DFT results

CH2NH adsorbed on the Ru(0001) surface was studied in detailed balance with unit sticking on optB88-vdW//rev-vdW-DF2 (remark: the same calculation in rev-vdW-DF2 missed its lab check on binding energies), where its log10(k_des/s⁻¹) at 200 °C equals -1.6, its log10(k_des/s⁻¹) at 300 °C equals 1.7 and its log10(k_des/s⁻¹) at 400 °C equals 4.1. Within detailed balance with unit sticking on r²SCAN+rVV10//rev-vdW-DF2, HF adsorbed on the Mo(110) surface (remark: the same calculation in rev-vdW-DF2 missed its lab check on binding energies) is found to have a log10(k_des/s⁻¹) at 200 °C of 9.9, a log10(k_des/s⁻¹) at 300 °C of 10.6 and a log10(k_des/s⁻¹) at 400 °C of 11.0. SiF3I adsorbed on Ru/Si-terminated CsCl-type RuSi(110) was studied in detailed balance with unit sticking on r²SCAN+rVV10//rev-vdW-DF2 (remark: the same calculation in rev-vdW-DF2 missed its lab check on binding energies), where its log10(k_des/s⁻¹) at 200 °C equals 10.3, its log10(k_des/s⁻¹) at 300 °C equals 11.3 and its log10(k_des/s⁻¹) at 400 °C equals 11.9. Mo(PF3)6 adspecies on the Si termination of tetragonal MoSi2(112) was studied in detailed balance with unit sticking on r²SCAN+rVV10//rev-vdW-DF2 (remark: the same calculation in rev-vdW-DF2 missed its lab check on binding energies), where its log10(k_des/s⁻¹) at 200 °C equals 12.2, its log10(k_des/s⁻¹) at 300 °C equals 13.1 and its log10(k_des/s⁻¹) at 400 °C equals 13.8. the Al(CH3CH(CH2)CH3)2(Me-amd) adsorbate on the (Al,Co)-terminated CoAl(110) slab (Me-amd: N,N'-dimethylacetamidinate) was studied in detailed balance with unit sticking on r²SCAN+rVV10//rev-vdW-DF2 (remark: the same calculation in rev-vdW-DF2 missed its lab check on binding energies; the program warned about an electronic state; the slab's lower magnetic state isn't used), where its log10(k_des/s⁻¹) at 200 °C equals -4.0, its log10(k_des/s⁻¹) at 300 °C equals 0.5 and its log10(k_des/s⁻¹) at 400 °C equals 3.6. Within detailed balance with unit sticking on optB88-vdW//rev-vdW-DF2, SiBr4 adsorbate on the silicon-terminated (111) face of TiSi2 in the C54 structure (remark: the same calculation in rev-vdW-DF2 missed its lab check on binding energies) is found to have a log10(k_des/s⁻¹) at 200 °C of 10.9, a log10(k_des/s⁻¹) at 300 °C of 11.8 and a log10(k_des/s⁻¹) at 400 °C of 12.4. Within detailed balance with unit sticking on rev-vdW-DF2, AlCl3 adsorbed on the Ir(111) surface (remark: this method missed its lab check on binding energies) is found to have a log10(k_des/s⁻¹) at 200 °C of -4.4, a log10(k_des/s⁻¹) at 300 °C of -0.8 and a log10(k_des/s⁻¹) at 400 °C of 1.7. AlHF2/RuAl(100) (Al-terminated) was studied in detailed balance with unit sticking on RPBE//rev-vdW-DF2 (remark: the same calculation in rev-vdW-DF2 missed its lab check on binding energies), where its log10(k_des/s⁻¹) at 200 °C equals -1.5, its log10(k_des/s⁻¹) at 300 °C equals 1.8 and its log10(k_des/s⁻¹) at 400 °C equals 4.1. Within detailed balance with unit sticking on RPBE//rev-vdW-DF2, NH3 adsorbed on the Rh(111) surface (remark: the same calculation in rev-vdW-DF2 missed its lab check on binding energies) is found to have a log10(k_des/s⁻¹) at 200 °C of 10.1, a log10(k_des/s⁻¹) at 300 °C of 11.0 and a log10(k_des/s⁻¹) at 400 °C of 11.6.